First-principles data

Q: What does r2SCAN+rVV10 give for a two-dimensional structure of GeSeTe (at the lattice parameters of PtSeTe)?
A: The average nearest-neighbor distance ⟨d$_{NN}$⟩ is 2.730 Å, the z$_{max}$ − z$_{min}$ of the atomic positions is 8.947 Å and the mean bond length between the Ge site and its 6 nearest neighbours is 2.778 Å.